With r2SCAN+rVV10, averaged at 300 K, we obtain for Ca$_{2}$Ga$_{2}$O$_{2}$Se$_{3}$ (space group #164) a mean hole effective mass m$_{h}$* of 1.22 m_0.
Calculations on Cd$_{3}$ZnGe$_{4}$O$_{12}$ (space group #148) with r2SCAN, averaged at 300 K yield a mean hole effective mass m$_{h}$* of 7.73 m_0.
Calculations on LuSc(BO$_{3}$)$_{2}$ (space group #14) with r2SCAN, averaged at 300 K yield a mean hole effective mass m$_{h}$* of 1.92 m_0.
With r2SCAN, averaged at 300 K, we obtain for CaGa2Se2Br2 (space group P3m1) a mean hole effective mass m$_{h}$* of 1.86 m_0.
With a calculation of effective masses (r2SCAN on HSE06's structure, without spin-orbit coupling), we obtain for MgGeAs2 (space group I-42d) a mean hole effective mass m$_{h}$* of 0.38 m_0, a DOS effective mass of electrons m$_{de}$ of 0.11 m_0, a smallest principal value of the conduction-band effective mass tensor of 0.11 m_0, an electron effective mass in the heaviest direction of 0.12 m_0, an energy separation to the next conduction band at the CBM of 0.43 eV and a valence-band DOS effective mass of 0.39 m_0.
With a calculation of effective masses (r2SCAN on HSE06's structure, without spin-orbit coupling), we obtain for CaSn$_{2}$N$_{2}$ (space group #164) a mean hole effective mass m$_{h}$* of 0.56 m_0, a DOS effective mass of electrons m$_{de}$ of 2.77 m_0, a smallest principal value of the conduction-band effective mass tensor of 0.61 m_0, an electron effective mass in the heaviest direction of 4.96 m_0, an energy separation to the next conduction band at the CBM of 0.26 eV and a valence-band DOS effective mass of 1.02 m_0.
Calculations on TlSbS$_{2}$ (space group #8) with r2SCAN+rVV10, averaged at 300 K yield a mean hole effective mass m$_{h}$* of 0.22 m_0.
With r2SCAN, averaged at 300 K, we obtain for CaGe$_{3}$HCl$_{5}$ (space group #156) a mean hole effective mass m$_{h}$* of 0.48 m_0.
Calculations on CdSb$_{2}$O$_{6}$ (space group #162) with a calculation of effective masses (r2SCAN on HSE06's structure, without spin-orbit coupling) yield a mean hole effective mass m$_{h}$* of 4.69 m_0, a DOS effective mass of electrons m$_{de}$ of 0.27 m_0, a smallest principal value of the conduction-band effective mass tensor of 0.26 m_0, an electron effective mass in the heaviest direction of 0.31 m_0, an energy separation to the next conduction band at the CBM of 4.27 eV and a valence-band DOS effective mass of 13.10 m_0.
With r2SCAN, averaged at 300 K, we obtain for TiSb$_{12}$O$_{20}$ (space group #197) a mean hole effective mass m$_{h}$* of 1.68 m_0.
In experiments on InTe (tetragonal, I4/mcm), the hole mass is 0.26 m_e. With r2SCAN+rVV10, averaged at 300 K, we obtain for InTe (space group #12) a mean hole effective mass m$_{h}$* of 0.31 m_0.
Calculations on MnPSe3 (space group R-3) with r2SCAN+rVV10, averaged at 300 K yield a mean hole effective mass m$_{h}$* of 2.28 m_0.
Calculations on Ag2WSe4 (space group I-42m) with r2SCAN, averaged at 300 K yield a mean hole effective mass m$_{h}$* of 1.15 m_0.
With a calculation of effective masses (r2SCAN on HSE06's structure, without spin-orbit coupling), we obtain for NaLi$_{2}$BN$_{2}$ (space group #139) a mean hole effective mass m$_{h}$* of 1.19 m_0, a DOS effective mass of electrons m$_{de}$ of 0.56 m_0, a smallest principal value of the conduction-band effective mass tensor of 0.41 m_0, an electron effective mass in the heaviest direction of 1.13 m_0, an energy separation to the next conduction band at the CBM of 2.59 eV and a valence-band DOS effective mass of 3.11 m_0.
With r2SCAN, averaged at 300 K, we obtain for LiReO$_{4}$ (space group #13) a mean hole effective mass m$_{h}$* of 3.34 m_0.
Calculations on beta-Mg3As2 (space group P-3m1) with a calculation of effective masses (r2SCAN on HSE06's structure, without spin-orbit coupling) yield a mean hole effective mass m$_{h}$* of 0.32 m_0, a DOS effective mass of electrons m$_{de}$ of 0.72 m_0, a smallest principal value of the conduction-band effective mass tensor of 0.25 m_0, an electron effective mass in the heaviest direction of 0.35 m_0, an energy separation to the next conduction band at the CBM of 3.73 eV and a valence-band DOS effective mass of 0.60 m_0.
Calculations on Rb$_{2}$NaScI$_{6}$ (space group #225) with r2SCAN+rVV10, averaged at 300 K yield a mean hole effective mass m$_{h}$* of 1.19 m_0.
Calculations on LaCd$_{2}$SbO$_{6}$ (space group #4) with r2SCAN, averaged at 300 K yield a mean hole effective mass m$_{h}$* of 4.90 m_0.
Measurements on CuI (F-43m) find a hole mass of 1.4 m_e (from emission band temperature shift, exciton-electron collision emission). Calculations on CuI (space group Cmcm) with r2SCAN+rVV10, averaged at 300 K yield a mean hole effective mass m$_{h}$* of 0.53 m_0.
Calculations on Tl$_{2}$CaHfS$_{4}$ (space group #15) with r2SCAN+rVV10, averaged at 300 K yield a mean hole effective mass m$_{h}$* of 0.34 m_0.
With r2SCAN, averaged at 300 K, we obtain for Sb$_{2}$OS$_{2}$ (space group #11) a mean hole effective mass m$_{h}$* of 0.15 m_0.
Calculations on Ag$_{2}$MgSe$_{2}$ (space group #164) with r2SCAN, averaged at 300 K yield a mean hole effective mass m$_{h}$* of 0.56 m_0.
With r2SCAN, averaged at 300 K, we obtain for AlPS$_{4}$ (space group #112) a mean hole effective mass m$_{h}$* of 1.48 m_0.
With r2SCAN+rVV10, averaged at 300 K, we obtain for BaAu$_{2}$GeSe$_{4}$ (space group #23) a mean hole effective mass m$_{h}$* of 0.45 m_0.
Calculations on Cd$_{3}$Sb$_{2}$S$_{4}$Br$_{4}$ (space group #12) with r2SCAN+D4, averaged at 300 K yield a mean hole effective mass m$_{h}$* of 3.52 m_0.
Calculations on GeI2 (space group P63/mmc) with r2SCAN+D4, averaged at 300 K yield a mean hole effective mass m$_{h}$* of 1.07 m_0.
Calculations on SrHgO2 (space group R-3m) with a calculation of effective masses (r2SCAN on HSE06's structure, without spin-orbit coupling) yield a mean hole effective mass m$_{h}$* of 1.65 m_0, a DOS effective mass of electrons m$_{de}$ of 0.67 m_0, a smallest principal value of the conduction-band effective mass tensor of 0.37 m_0, an electron effective mass in the heaviest direction of 0.96 m_0, an energy separation to the next conduction band at the CBM of 3.83 eV and a valence-band DOS effective mass of 3.38 m_0.
With r2SCAN, averaged at 300 K, we obtain for CsV$_{2}$SbO$_{8}$ (space group #14) a mean hole effective mass m$_{h}$* of 6.64 m_0.
With r2SCAN, averaged at 300 K, we obtain for SnI$_{2}$·2H$_{2}$O (space group #119) a mean hole effective mass m$_{h}$* of 0.13 m_0.
Calculations on CuZnSeBr (space group Pmmn) with r2SCAN+D4, averaged at 300 K yield a mean hole effective mass m$_{h}$* of 0.97 m_0.
With r2SCAN+rVV10, averaged at 300 K, we obtain for RbZnScTe$_{3}$ (space group #63) a mean hole effective mass m$_{h}$* of 0.38 m_0.
Calculations on Ba$_{2}$Mg(BO$_{3}$)$_{2}$ (space group #166) with r2SCAN, averaged at 300 K yield a mean hole effective mass m$_{h}$* of 1.57 m_0.